We ran derived from ABINIT (r²SCAN) and from the RPA on formation and cohesion (on r²SCAN's orbitals) on ZrRuSe [F-43m] and found that its excess of the RPA's formation energy over the functional's is 0.08 eV per atom.
When NaCl-type SbSc is calculated with derived from our DFT code (PBEsol) and from the RPA on formation and cohesion (on r²SCAN's orbitals), the excess of the RPA's formation energy over the functional's is -0.06 eV per atom.
When F<sub>12</sub>InMo<sub>3</sub> [R-3] is calculated with derived from VASP (r²SCAN) and from the RPA on formation and cohesion (on r²SCAN's orbitals), the excess of the RPA's formation energy over the functional's is 0.24 eV per atom.
When CuScSi [P-62m] is calculated with derived from VASP (r²SCAN) and from the RPA on formation and cohesion (on r²SCAN's orbitals), the excess of the RPA's formation energy over the functional's is 0.05 eV per atom.
When AgCuGa2Se4 [I-4] is calculated with derived from VASP (r²SCAN) and from the RPA on formation and cohesion (on r²SCAN's orbitals), the excess of the RPA's formation energy over the functional's is -0.02 eV per atom.
When IIn [Cmcm] is calculated with derived from ABINIT (r²SCAN) and from the RPA on formation and cohesion (on r²SCAN's orbitals), the excess of the RPA's formation energy over the functional's is -0.01 eV per atom.
We ran derived from VASP (r²SCAN) and from the RPA on formation and cohesion (on r²SCAN's orbitals) on Cu<sub>2</sub>S [P4<sub>3</sub>2<sub>1</sub>2] and found that its excess of the RPA's formation energy over the functional's is -0.04 eV per atom.
We ran derived from VASP (r²SCAN) and from the RPA on formation and cohesion (on r²SCAN's orbitals) on InVF6 [R-3] and found that its excess of the RPA's formation energy over the functional's is 0.18 eV per atom.
We ran derived from ABINIT (r²SCAN) and from the RPA on formation and cohesion (on r²SCAN's orbitals) on IrIn2 [Fm-3m] and found that its excess of the RPA's formation energy over the functional's is 0.07 eV per atom.
We ran derived from VASP (r²SCAN) and from the RPA on formation and cohesion (on r²SCAN's orbitals) on HfPtCu [Cmcm] and found that its excess of the RPA's formation energy over the functional's is 0.06 eV per atom.
We ran derived from ABINIT (r²SCAN) and from the RPA on formation and cohesion (on r²SCAN's orbitals) on zincblende AsIn [F-43m] and found that its excess of the RPA's formation energy over the functional's is 0.08 eV per atom.
When rocksalt NSc [Fm-3m] is calculated with derived from VASP (r²SCAN) and from the RPA on formation and cohesion (on r²SCAN's orbitals), the excess of the RPA's formation energy over the functional's is 0.08 eV per atom.